* InAlSbAs (P3m1), (11-20) surface, 15.3 Å thick layer: GGA-PBE electron affinity 4.28 eV
* CuPt-ordered GaP0.5As0.5, (11-20) surface, 3.9 Å thick layer: GGA-PBE ionization potential 5.49 eV
* CaPbTe2 (R-3m): GGA-PBE (remark: doubtful: it includes the strain energy of another functional's geometry) energy of formation -1.00 eV per atom
* Cs2PbSnBr4Cl2 (I4/mmm): GGA-PBEsol mean electron mass 0.14 electron masses